| Formula | Space group | System | Method | Density of states within about 0.4 eV of the Fermi energy [states/eV per atom] |
|---|---|---|---|---|
| monoclinic NbW3S4Se4 | Pm, no. 6 | neutral Se-on-W antisite (next to 2 S and 4 Se), 24 atoms per supercell | PBE+D3(BJ) | 0.398 |